DFT results

[harmonic transition-state theory on r2SCAN+rVV10//rev-vdW-DF2] CH3CHCH2* dissociation to CH2CHCH2* + H* at the (111) surface of molybdenum (remark: the same calculation in rev-vdW-DF2 missed its lab check on barriers): log10 of the forward rate constant in s⁻¹ (200 °C) = 11.0, log10 of the forward rate constant in s⁻¹ (300 °C) = 11.3, log10 of the forward rate constant in s⁻¹ (400 °C) = 11.6, log10 of the backward rate constant in s⁻¹ (300 °C, per site at unit coverages) = 7.1, log10 of the reaction probability per collision from the gas (300 °C) = 0.0
[HSE06 on r2SCAN geometries] amorphous In-Ga oxide (In:Ga = 1:2), In atom (bonded to 6 O; 3.71 Å from the defect) at interstitial H (charge -1; as a hydroxyl; nearest metals Ga at 2.4 Å, In at 2.5 Å, In at 2.8 Å, Ga at 2.9 Å and Ga at 3.0 Å) (remark: such values missed their lab check, which had only other elements; a learned potential made the glass; it may ionize in a larger cell; metals trap two of the electrons, and in HSE06 such forms are almost never as stable as charge +1): quadrupole coupling C_Q of ¹¹⁵In = 172 MHz